DFT results

At the rev-vdW-DF2 level, atomic I adsorbed on Rh(111) precovered with 3.0 CH2CHCH2 per nm² (1.01 nm² cell) shows a net Bader charge on the adsorbate of -0.12 e, a work function change on adsorption of 0.05 eV and a highest harmonic wavenumber of the adsorbate of 116 cm-1.
At the rev-vdW-DF2 level, OH adsorbed on Mo(110) precovered with 3.6 PF3 per nm² (1.12 nm² cell) shows a net Bader charge on the adsorbate of -0.58 e, a work function change on adsorption of -0.05 eV and a highest harmonic wavenumber of the adsorbate of 3579 cm-1.
At the rev-vdW-DF2 level, SiH₄ on Ir(111) with 7.8 preadsorbed Cl atoms per nm² (A = 1.03 nm²) (remark: a pose with a barely broken bond is lower; an adsorbed state may be short-lived; only a state on top of the layer, and a chemisorbed one may have been missed; it may split as it lands; the search may have missed a lower arrangement of the layer) shows a net Bader charge on the adsorbate of 0.01 e, a work function change on adsorption of -0.02 eV and a highest harmonic wavenumber of the adsorbate of 2178 cm-1.
According to rev-vdW-DF2, F adatom on Si-terminated Mo₃Si(110) at an F precoverage of 5.9 nm⁻² (A = 1.35 nm²) has a net Bader charge on the adsorbate of -0.85 e, a work function change on adsorption of -0.04 eV and a highest harmonic wavenumber of the adsorbate of 530 cm-1.
At the rev-vdW-DF2 level, SiCl4 adsorbed on Si-terminated tetragonal MoSi2(112) precovered with 2.4 (CH3)3CN per nm² (1.65 nm² cell) shows a net Bader charge on the adsorbate of -0.03 e, a work function change on adsorption of 0.10 eV and a highest harmonic wavenumber of the adsorbate of 587 cm-1.
According to r2SCAN+rVV10, SiMe3(NMe2) adsorbed on fluorinated wurtzite ZnO(0001), with 5.6 bridging F per nm² (intact molecule, surface coverage 0.92 nm^-2) (remark: the slab has an unscreened polarization field; a bond of the surface opens) has a net Bader charge on the adsorbate of 0.19 e and a vacuum level shift on adsorption of -0.93 eV.
At the rev-vdW-DF2 level, O₃* on PhEt-covered Ru(101̄5) (1.8 PhEt nm⁻²) (1.69 nm² cell, PhEt: ethylbenzene) (remark: includes a transfer of charge that depends on the cell, and is probably overstated; an adsorbed state may be short-lived; only a state on top of the layer, and a chemisorbed one may have been missed; it may split as it lands) shows a net Bader charge on the adsorbate of -0.59 e, a work function change on adsorption of 0.83 eV and a highest harmonic wavenumber of the adsorbate of 1005 cm-1.
According to rev-vdW-DF2, CH₃C(CH)OH adsorbed on RuAl(110) exposing both Al and Ru atoms has a net Bader charge on the adsorbate of -0.91 e, a work function change on adsorption (one adsorbate per 1.01 nm²) of -0.61 eV and a highest harmonic wavenumber of the adsorbate of 3452 cm-1.